r²SCAN run on Ti2IrPt (P4/mmm) finished: bare intraband plasma frequency ħω_p = 5.27 eV, minimum unscreened plasma energy over polarizations = 5.18 eV, energy of the lowest plasmon mode = 12.47 eV, total solar absorptance of an opaque surface = 41 %, visible light transmission (VLT) through a 10 nm film = 17 %, bandwidth of hyperbolic dispersion = 0.00 eV
r²SCAN run on tetragonal PdAgAuIn (I-4m2, No. 119) finished: volume per atom = 17 Å³/atom